Computed values

| Formula | Symmetry | Theory | Result |
|---|---|---|---|
| TiCo$_{4}$Au | F-43m, #216 | r²SCAN | magnetization 0.91 T; spin polarization at E$_{F}$ -43 % |
| YCrWO6 | P-31c | r2SCAN+U | magnetization 0.32 T |
| Sc9In3O2 | P-3m1 | r²SCAN | magnetization 0.16 T; spin polarization at E$_{F}$ 11 % |
| Hf$_{4}$Fe$_{3}$Zn | P4/mmm, #123 | r²SCAN | magnetization 0.045 T; spin polarization at E$_{F}$ 17 % |